First-principles data

L21 Ni2TaAl, r2SCAN-relaxed structure by PBEsol + Boltzmann transport with a constant relaxation time (remark: the same calculation in r2SCAN missed its lab check on Hall coefficients for a constant mean free path; the lattice has imaginary phonons at 295 K in one or more functionals) => ordinary RH at 295 K (low-field limit, negative if electron-like) 1.37 ×10⁻¹⁰ m³/C
single N-for-O substitution in an amorphous InGaZnO4 model obtained by cooling at 270 K ps⁻¹, charge +1, as N bonded to an O, with O bonded to Zn at 2.02 Å, In at 2.39 Å, and N bonded to Ga at 1.89 Å, Ga at 2.04 Å, In at 2.21 Å by r²SCAN (remark: a learned potential made the glass) => oxygen–nitrogen bond length 1.521 angstrom, highest harmonic LVM wavenumber of the defect in a rigid host 754 cm^-1, Bader charge on that O atom -0.86 e, Bader charge on that N atom -0.92 e
a-Si:H (10% H, H12Si108 cell), one triplet O2 molecule, energetically preferred site in one glass model, centered 2.8 Å from the nearest atom of the unperturbed network, closest approach O–Si at 2.49 Å by r2SCAN on r2SCAN+rVV10 geometries (remark: not checked against measurements; a learned potential made the glass; the search can miss sites where the gas takes an electron or reacts; for the intact gas, which may also react with the glass; the gas is partly an ion, which semilocal DFT favours; some of the gas's spin passes to the glass) => E_sol (vs. free gas, < 0 if bound) 0.32 eV
low quartz (silicon dioxide), Sn_Si, charge -1, spin 1/2, about C1 symmetry, nucleus: Si with 4 O at 1.57 to 1.63 Å, 3.37 Å from the atom with the most spin by r2SCAN on HSE06 geometries (remark: a lower, rearranged state exists; the isotropic part lacks core polarization) => isotropic hyperfine interaction with the ²⁹Si nucleus -15.9 MHz, anisotropic ²⁹Si hyperfine constant b (A∥ = a + 2b) -0.82 MHz
HCOOH(ad) → CHOH(ad) + O(ad) on EtCp/Ru(0001) (EtCp precoverage 1.3 × 10¹⁴ cm⁻²), in-plane cell area 1.59 nm² by optB88-vdW//rev-vdW-DF2 (remark: the same calculation in rev-vdW-DF2 missed its lab check on clean surfaces' barriers; an adsorbed state may be short-lived) => ETS − E(separately adsorbed products) 1.16 eV
2,2,6,6-tetramethyl-3,5-heptanedione (enol) adsorbed on hydroxylated monoclinic ZrO2(-111), with 4.5 bridging OH per nm², coverage 0.56 per nm², reacted: split into C11H19O2 (on Zr) and H (on O), 1 O-H bond opened by ωB97M-V//r2SCAN+rVV10 (remark: not checked against measurements; other products may be lower) => reactive chemisorption energy, gas-phase reference (negative = exothermic) -2.05 eV
SiHI(ads) on Si-terminated MoSi2(112), tetragonal phase by rev-vdW-DF2 (remark: this method missed its lab check) => E_f [SiH4(g)/HI(g)/H2(g) reference] -1.57 eV
silicon, N_Si, charge -1, C3v symmetry, local vibrational mode: the only one, 2-fold degenerate by r²SCAN => ν_harm(¹⁵N) − ν_harm(¹⁴N) for isotopic substitution of the defect N -17.9 cm^-1
two-atom system of uncharged In and Os in free space, lowest-energy state found, zero impact parameter, as a function of c.m. collision energy by scalar-relativistic Hartree-Fock (remark: not checked against measurements; lacks spin-orbit coupling, which matters here) => closest-approach distance at 1 eV 2.244 angstrom, closest-approach distance at 3 eV 2.090 angstrom, closest-approach distance at 10 eV 1.826 angstrom, closest-approach distance at 30 eV 1.558 angstrom, closest-approach distance at 100 eV 1.252 angstrom
β-Si3N4 (P63/m), P on Si's site, charge 0, spin 1/2, about C1 symmetry, nucleus: N with 1 P at 1.69 Å and 2 Si at 1.74 to 1.75 Å, 1.69 Å from the atom with the most spin by PBEsol on HSE06 geometries (remark: this charge is never the stable one) => isotropic hyperfine parameter A_iso of ¹⁴N 20.4 MHz, b(¹⁴N) in A∥ = a + 2b 2.47 MHz, CQ(¹⁴N) -2.98 MHz, spin density integrated over the atom's Voronoi cell 0.066 electrons
HfO2 (Pca21), vacancy of O next to a vacancy of O, in its lowest form at each charge by HSE (remark: the supercell may bias an open shell's anisotropy; not checked against measurements) => change in formation energy per unit tensile biaxial strain in the (001) plane for charge state +1 with the Fermi level at the valence band maximum 33 meV/%, ∂E_form/∂ε for [100] uniaxial loading with free lateral relaxation, tensile strain positive, charge +1, Fermi energy at the VBM 10 meV/%
stacking fault on (0 0 1) with displacement vector 1/4[1 1 0] in C54 TiSi2, cell axes named in order of increasing length, a, b, c by RPBE (remark: not checked against measurements) => stacking fault energy 0.165 J/m²
reaction MoOF4(g) + 2 Al(CH3)3(g) → Mo(s) + 2 Al(CH3)F2(g) + CO(g) + 3 CH4(g) by CCSD(T) with measured sublimation enthalpies => reaction enthalpy at 298 K -6.35 eV
SiO2 on the polar faces of 4H-SiC, C atom (bonded to 1 H at 1.08 Å and 3 Si at 1.86 to 1.88 Å; bonded to the added H; 3.9 Å into the 4H-SiC from the interface at the Si face (0001) of 4H-SiC) (the lower in binding energy of 2 such) at a Si vacancy with added 4 H (charge 0; 3.2 Å into the 4H-SiC from the interface at the Si face (0001) of 4H-SiC) in a stack by HSE06 ΔSCF (remark: atoms' shifts narrowly missed their lab check; one small model of the interface) => C 1s core-level shift (CLS) referenced to the average binding energy inside the 4H-SiC with the defect absent 0.03 eV
gas-phase reaction SnMe3(OAc) → SnMe3 + OAc by PBE0-D3(BJ) (remark: not checked against measurements) => BDE at 298 K 382.5 kJ/mol, ΔS_rxn at 298 K and 1 bar 181 J/(mol K)
F-43m SiGe host with bismuth incorporated at 0.926% of the silicon lattice positions (2.2×10²⁰ cm⁻³), chemically ordered alloy, periodic neutral impurities, r2SCAN lattice of the undoped host by r²SCAN (remark: not checked against measurements) => direction-averaged linear strain of the lattice at zero stress 0.109 %, lattice strain Δa/a0 normalised by the number of dopant atoms per unit volume 5.04 Å^3, calculated band gap change due to dopant-induced lattice strain alone 0.005 eV